Calculated properties

Formula, Space group, Case, Functional, Remark, Result
LuAgSn, P6̄2m, r2SCAN lattice parameters and atomic positions, HSE06 + Boltzmann transport with a constant mean free path, the same calculation in r2SCAN missed its lab check; so anisotropic that a polycrystal's value can lie far from the mean, "ordinary RH (B ∥ a, B → 0, 295 K) -32.1 ×10⁻¹⁰ m³/C; low-field ordinary Hall coefficient RH at 295 K for B ∥ c 56.3 ×10⁻¹⁰ m³/C; 295 K ordinary Hall coeff. (low field, avg. over directions, − for electrons, + for holes) -2.65 ×10⁻¹⁰ m³/C"
V₈N, P4₂/mnm, r2SCAN lattice parameters and atomic positions, HSE06 + Boltzmann transport with a constant relaxation time, the same calculation in r2SCAN missed its lab check on Hall coefficients for a constant mean free path; so anisotropic that a polycrystal's value can lie far from the mean, "ordinary RH (B ∥ a, B → 0, 295 K) 1.09 ×10⁻¹⁰ m³/C; low-field ordinary Hall coefficient RH at 295 K for B ∥ c 1.89 ×10⁻¹⁰ m³/C; 295 K ordinary Hall coeff. (low field, avg. over directions, − for electrons, + for holes) 1.36 ×10⁻¹⁰ m³/C"
half-Heusler MgNiSb, -, r2SCAN lattice parameters and atomic positions, r2SCAN + Boltzmann transport with a constant relaxation time, this method missed its lab check on Hall coefficients for a constant mean free path, ordinary low-field Hall coefficient RH at 295 K (negative for electrons) 1.76 ×10⁻¹⁰ m³/C
Y₂Pt, Pnma, "relaxed using the r2SCAN functional, b the shortest axis and c the longest", HSE06 + Boltzmann transport with a constant mean free path, the same calculation in r2SCAN missed its lab check; so anisotropic that a polycrystal's value can lie far from the mean, "ordinary RH (B ∥ a, B → 0, 295 K) -0.707 ×10⁻¹⁰ m³/C; ordinary RH (B ∥ b, B → 0, 295 K) -3.78 ×10⁻¹⁰ m³/C; low-field ordinary Hall coefficient RH at 295 K for B ∥ c 4.01 ×10⁻¹⁰ m³/C; 295 K ordinary Hall coeff. (low field, avg. over directions, − for electrons, + for holes) -0.160 ×10⁻¹⁰ m³/C"
D022 NbGa₃, -, -, RPBE + Boltzmann transport with electron-phonon scattering, the same calculation in r2SCAN missed its lab check on Hall coefficients for a constant mean free path, "ordinary RH (B ∥ a, B → 0, 295 K) -19.0 ×10⁻¹⁰ m³/C; low-field ordinary Hall coefficient RH at 295 K for B ∥ c 83.4 ×10⁻¹⁰ m³/C; 295 K ordinary Hall coeff. (low field, avg. over directions, − for electrons, + for holes) 15.2 ×10⁻¹⁰ m³/C; phonon-limited μH at 295 K (from directional averages) 51 cm2/V·s"
PtHg₄, Im3̄m, r2SCAN lattice parameters and atomic positions, PBEsol + Boltzmann transport with a constant relaxation time, the same calculation in r2SCAN missed its lab check on Hall coefficients for a constant mean free path, ordinary low-field Hall coefficient RH at 295 K (negative for electrons) 19.5 ×10⁻¹⁰ m³/C
B2 LiHg, -, r2SCAN lattice parameters and atomic positions, r2SCAN + SOC + Boltzmann transport with a constant relaxation time, the same calculation in r2SCAN missed its lab check on Hall coefficients for a constant mean free path, ordinary low-field Hall coefficient RH at 295 K (negative for electrons) -0.581 ×10⁻¹⁰ m³/C
LaZnSn, P6₃/mmc, r2SCAN lattice parameters and atomic positions, LAK + Boltzmann transport with a constant relaxation time, the same calculation in r2SCAN missed its lab check on Hall coefficients for a constant mean free path; the mean Hall coefficient's sign depends on the scattering that is assumed, "ordinary RH (B ∥ a, B → 0, 295 K) 3.44 ×10⁻¹⁰ m³/C; low-field ordinary Hall coefficient RH at 295 K for B ∥ c 22.7 ×10⁻¹⁰ m³/C; 295 K ordinary Hall coeff. (low field, avg. over directions, − for electrons, + for holes) 9.87 ×10⁻¹⁰ m³/C"
Ba₇Al₄Ge₉, Fmm2, "r2SCAN-relaxed structure, c < a < b", PBEsol + Boltzmann transport with a constant mean free path, the same calculation in r2SCAN missed its lab check; so anisotropic that a polycrystal's value can lie far from the mean, "ordinary RH (B ∥ a, B → 0, 295 K) 13.4 ×10⁻¹⁰ m³/C; ordinary RH (B ∥ b, B → 0, 295 K) 0.939 ×10⁻¹⁰ m³/C; low-field ordinary Hall coefficient RH at 295 K for B ∥ c 4.52 ×10⁻¹⁰ m³/C; 295 K ordinary Hall coeff. (low field, avg. over directions, − for electrons, + for holes) 6.28 ×10⁻¹⁰ m³/C"
Rb₃Au₇, Cmmm, "r2SCAN cell and atomic positions, with b > c > a", r2SCAN + SOC + Boltzmann transport with a constant mean free path, the same calculation in r2SCAN missed its lab check; a component's sign depends on the scattering that is assumed; so anisotropic that a polycrystal's value can lie far from the mean, "ordinary RH (B ∥ a, B → 0, 295 K) -1.54 ×10⁻¹⁰ m³/C; ordinary RH (B ∥ b, B → 0, 295 K) -5.65 ×10⁻¹⁰ m³/C; low-field ordinary Hall coefficient RH at 295 K for B ∥ c 5.89 ×10⁻¹⁰ m³/C; 295 K ordinary Hall coeff. (low field, avg. over directions, − for electrons, + for holes) -0.434 ×10⁻¹⁰ m³/C"
Rh₂B, Pnma, "relaxed using the r2SCAN functional, b the shortest axis and c the longest", LAK + Boltzmann transport with a constant relaxation time, the same calculation in r2SCAN missed its lab check on Hall coefficients for a constant mean free path; a component's sign depends on the scattering that is assumed, "ordinary RH (B ∥ a, B → 0, 295 K) -1.04 ×10⁻¹⁰ m³/C; ordinary RH (B ∥ b, B → 0, 295 K) -2.69 ×10⁻¹⁰ m³/C; low-field ordinary Hall coefficient RH at 295 K for B ∥ c 1.45 ×10⁻¹⁰ m³/C; 295 K ordinary Hall coeff. (low field, avg. over directions, − for electrons, + for holes) -0.760 ×10⁻¹⁰ m³/C"
ZrCu₂P₂, P3̄m1, r2SCAN lattice parameters and atomic positions, r2SCAN + SOC + Boltzmann transport with a constant mean free path, the same calculation in r2SCAN missed its lab check; the mean Hall coefficient's sign depends on the scattering that is assumed, "ordinary RH (B ∥ a, B → 0, 295 K) -8.83 ×10⁻¹⁰ m³/C; low-field ordinary Hall coefficient RH at 295 K for B ∥ c 14.2 ×10⁻¹⁰ m³/C; 295 K ordinary Hall coeff. (low field, avg. over directions, − for electrons, + for holes) -1.16 ×10⁻¹⁰ m³/C"
TaNi₂TeSe, Pnma, "relaxed using the r2SCAN functional, b the shortest axis and c the longest", HSE06 + Boltzmann transport with a constant mean free path, "the same calculation in r2SCAN missed its lab check; without dispersion, so weakly bound layers or chains may lie too far apart; a component's sign depends on the scattering that is assumed; so anisotropic that a polycrystal's value can lie far from the mean; numerically unsure, as it hardly conducts in one direction", "ordinary RH (B ∥ a, B → 0, 295 K) 4.27 ×10⁻¹⁰ m³/C; ordinary RH (B ∥ b, B → 0, 295 K) 0.225 ×10⁻¹⁰ m³/C; low-field ordinary Hall coefficient RH at 295 K for B ∥ c 4.25 ×10⁻¹⁰ m³/C; 295 K ordinary Hall coeff. (low field, avg. over directions, − for electrons, + for holes) 2.92 ×10⁻¹⁰ m³/C"
Ba₇Al₁₃, P3̄m1, r2SCAN lattice parameters and atomic positions, LAK + Boltzmann transport with a constant mean free path, the same calculation in r2SCAN missed its lab check; a component's sign depends on the scattering that is assumed; so anisotropic that a polycrystal's value can lie far from the mean, "ordinary RH (B ∥ a, B → 0, 295 K) 4.37 ×10⁻¹⁰ m³/C; low-field ordinary Hall coefficient RH at 295 K for B ∥ c 2.83 ×10⁻¹⁰ m³/C; 295 K ordinary Hall coeff. (low field, avg. over directions, − for electrons, + for holes) 3.85 ×10⁻¹⁰ m³/C"
Hf₅Rh₂In₄, Pbam, "r2SCAN-relaxed structure, c < a < b", r2SCAN + Boltzmann transport with a constant mean free path, "this method missed its lab check; the mean Hall coefficient's sign depends on the scattering that is assumed; may not be converged; the bands' parts of the mean Hall coefficient nearly cancel, so unequal scattering could change even its sign; so anisotropic that a polycrystal's value can lie far from the mean", "ordinary RH (B ∥ a, B → 0, 295 K) -5.87 ×10⁻¹⁰ m³/C; ordinary RH (B ∥ b, B → 0, 295 K) -5.00 ×10⁻¹⁰ m³/C; low-field ordinary Hall coefficient RH at 295 K for B ∥ c -10.5 ×10⁻¹⁰ m³/C; 295 K ordinary Hall coeff. (low field, avg. over directions, − for electrons, + for holes) -7.13 ×10⁻¹⁰ m³/C"
ZrRu₃C, Pm3̄m, -, r2SCAN + Boltzmann transport with electron-phonon scattering, this method missed its lab check on Hall coefficients for a constant mean free path, ordinary low-field Hall coefficient RH at 295 K (negative for electrons) 11.2 ×10⁻¹⁰ m³/C; Hall mobility limited by electron-phonon scattering at T = 295 K 98 cm2/V·s
BaAg, Pnma, "r2SCAN-relaxed structure, b < c < a", PBEsol + Boltzmann transport with a constant mean free path, the same calculation in r2SCAN missed its lab check; the mean Hall coefficient's sign depends on the scattering that is assumed, "ordinary RH (B ∥ a, B → 0, 295 K) 0.686 ×10⁻¹⁰ m³/C; ordinary RH (B ∥ b, B → 0, 295 K) -6.08 ×10⁻¹⁰ m³/C; low-field ordinary Hall coefficient RH at 295 K for B ∥ c 1.17 ×10⁻¹⁰ m³/C; 295 K ordinary Hall coeff. (low field, avg. over directions, − for electrons, + for holes) -1.41 ×10⁻¹⁰ m³/C"
Ni2Ga3, P-3m1, -, r2SCAN + Boltzmann transport with electron-phonon scattering, this method missed its lab check on Hall coefficients for a constant mean free path, "ordinary RH (B ∥ a, B → 0, 295 K) 2.04 ×10⁻¹⁰ m³/C; low-field ordinary Hall coefficient RH at 295 K for B ∥ c 3.66 ×10⁻¹⁰ m³/C; 295 K ordinary Hall coeff. (low field, avg. over directions, − for electrons, + for holes) 2.58 ×10⁻¹⁰ m³/C; phonon-limited μH at 295 K (from directional averages) 38 cm2/V·s"
Pt₅TlAs, P4/mmm, r2SCAN lattice parameters and atomic positions, r2SCAN + Boltzmann transport with a constant mean free path, "this method missed its lab check; a component's sign depends on the scattering that is assumed; the bands' parts of the mean Hall coefficient nearly cancel, so unequal scattering could change even its sign", "ordinary RH (B ∥ a, B → 0, 295 K) -4.48 ×10⁻¹⁰ m³/C; low-field ordinary Hall coefficient RH at 295 K for B ∥ c 26.1 ×10⁻¹⁰ m³/C; 295 K ordinary Hall coeff. (low field, avg. over directions, − for electrons, + for holes) 5.71 ×10⁻¹⁰ m³/C"
YIr₂Si₂, I4/mmm, r2SCAN lattice parameters and atomic positions, HSE06 + Boltzmann transport with a constant relaxation time, the same calculation in r2SCAN missed its lab check on Hall coefficients for a constant mean free path, "ordinary RH (B ∥ a, B → 0, 295 K) 5.09 ×10⁻¹⁰ m³/C; low-field ordinary Hall coefficient RH at 295 K for B ∥ c 3.36 ×10⁻¹⁰ m³/C; 295 K ordinary Hall coeff. (low field, avg. over directions, − for electrons, + for holes) 4.51 ×10⁻¹⁰ m³/C"
A15 Nb₃Sb, -, r2SCAN lattice parameters and atomic positions, LAK + Boltzmann transport with a constant relaxation time, the same calculation in r2SCAN missed its lab check on Hall coefficients for a constant mean free path; the mean Hall coefficient's sign depends on the scattering that is assumed, ordinary low-field Hall coefficient RH at 295 K (negative for electrons) 0.288 ×10⁻¹⁰ m³/C
Ta₃B₄, Immm, "r2SCAN-relaxed structure, a < b < c", PBEsol + Boltzmann transport with a constant mean free path, the same calculation in r2SCAN missed its lab check; a component's sign depends on the scattering that is assumed, "ordinary RH (B ∥ a, B → 0, 295 K) -2.38 ×10⁻¹⁰ m³/C; ordinary RH (B ∥ b, B → 0, 295 K) 0.022 ×10⁻¹⁰ m³/C; low-field ordinary Hall coefficient RH at 295 K for B ∥ c -1.52 ×10⁻¹⁰ m³/C; 295 K ordinary Hall coeff. (low field, avg. over directions, − for electrons, + for holes) -1.29 ×10⁻¹⁰ m³/C"
YAgSb₂, P4/nmm, r2SCAN lattice parameters and atomic positions, r2SCAN + SOC + Boltzmann transport with a constant mean free path, the same calculation in r2SCAN missed its lab check; a component's sign depends on the scattering that is assumed; may not be converged; so anisotropic that a polycrystal's value can lie far from the mean, "ordinary RH (B ∥ a, B → 0, 295 K) -18.5 ×10⁻¹⁰ m³/C; low-field ordinary Hall coefficient RH at 295 K for B ∥ c -0.218 ×10⁻¹⁰ m³/C; 295 K ordinary Hall coeff. (low field, avg. over directions, − for electrons, + for holes) -12.4 ×10⁻¹⁰ m³/C"
La2CuGe6, Amm2, "r2SCAN structure, axes b < a < c", PBEsol + Boltzmann transport with a constant mean free path, the same calculation in r2SCAN missed its lab check; so anisotropic that a polycrystal's value can lie far from the mean, "ordinary RH (B ∥ a, B → 0, 295 K) 7.99 ×10⁻¹⁰ m³/C; ordinary RH (B ∥ b, B → 0, 295 K) 13.4 ×10⁻¹⁰ m³/C; low-field ordinary Hall coefficient RH at 295 K for B ∥ c 6.79 ×10⁻¹⁰ m³/C; 295 K ordinary Hall coeff. (low field, avg. over directions, − for electrons, + for holes) 9.39 ×10⁻¹⁰ m³/C"